{"compound": "ZnTlAsO4", "space_group": "P21", "method": "hybrid DFT (HSE06)", "theoretical bandgap energy [eV]": 4.61}
{"compound": "SrBi2O(BO3)2", "space_group": "P63/m", "method": "hybrid DFT (HSE06)", "theoretical bandgap energy [eV]": 3.90}